{"formula": "AlGaN2 (aluminum gallium nitride)", "sg": "R3m", "case": "+0.8% biaxial strain in the (0001) plane", "xc": "vdW-DF-C09", "strain-induced change in total energy [meV atom⁻¹]": 1.924, "mean in-plane stress (negative in compression) [GPa]": 3.375}
{"formula": "Sn4SSe3", "sg": "R-3m", "case": "-3.6% uniaxial strain along [1-100]", "xc": "HSE06", "strain-induced change in total energy [meV atom⁻¹]": 6.864, "applied uniaxial stress (σ > 0 for tension) [GPa]": -2.137}
{"formula": "rhombohedral potassium metaniobate", "case": "+1.5% shear strain between [11-20] and [1-100]", "xc": "BLYP", "strain-induced change in total energy [meV atom⁻¹]": 0.538, "stress in shear [GPa]": 0.908}
{"formula": "SrGa4O7", "sg": "C2/c", "case": "+1.6% uniaxial strain along [001]", "xc": "r2SCAN+D4", "strain-induced change in total energy [meV atom⁻¹]": 1.630, "applied uniaxial stress (σ > 0 for tension) [GPa]": 2.337}
{"formula": "GaAlSrB2O7", "sg": "R3", "case": "-3% biaxial strain in the (0001) plane", "xc": "r²SCAN", "strain-induced change in total energy [meV atom⁻¹]": 14.46, "mean in-plane stress (negative in compression) [GPa]": -5.429}
{"formula": "Te", "sg": "P3121", "case": "+1% uniaxial strain along [0001], other dimensions held", "xc": "PBEsol+D3", "remark": "doubtful: it relaxed to a cell whose proportions differ from the given one's by over 8%", "strain-induced change in total energy [meV atom⁻¹]": 0.816, "applied uniaxial stress (σ > 0 for tension) [GPa]": 0.955}
{"formula": "AlB3N4", "sg": "P-43m", "case": "+1.5% uniaxial strain along [111]", "xc": "GGA-PBEsol", "strain-induced change in total energy [meV atom⁻¹]": 3.099, "applied uniaxial stress (σ > 0 for tension) [GPa]": 9.698}
{"formula": "Cd4SSe2Te", "sg": "R3m", "case": "+2% biaxial strain in the (10-10) plane", "xc": "LDA", "strain-induced change in total energy [meV atom⁻¹]": 4.960, "mean in-plane stress (negative in compression) [GPa]": 1.440}
{"formula": "antiperovskite InSc3N", "sg": "Pm-3m", "case": "-3.6% uniaxial strain along [110], other dimensions held", "xc": "PET-OMat-S (machine-learned potential)", "strain-induced change in total energy [meV atom⁻¹]": 17.16, "applied uniaxial stress (σ > 0 for tension) [GPa]": -8.911}
{"formula": "CsBrF2", "sg": "Pnnm", "case": "+0.5% biaxial strain in the (010) plane", "xc": "SevenNet-0 (machine-learned potential)", "remark": "doubtful: it relaxed to a cell whose proportions differ from the given one's by over 8%", "strain-induced change in total energy [meV atom⁻¹]": 0.089, "mean in-plane stress (negative in compression) [GPa]": 0.097}
{"formula": "GaInSSe2", "sg": "Cc", "case": "-1.5% biaxial strain in the (010) plane", "xc": "vdW-DF", "strain-induced change in total energy [meV atom⁻¹]": 2.400, "mean in-plane stress (negative in compression) [GPa]": -0.900}
{"formula": "ZnMg3SeTe3", "sg": "Cm", "case": "-1.5% biaxial strain in the (100) plane", "xc": "PET-OMAD-S (machine-learned potential)", "strain-induced change in total energy [meV atom⁻¹]": 3.023, "mean in-plane stress (negative in compression) [GPa]": -1.103}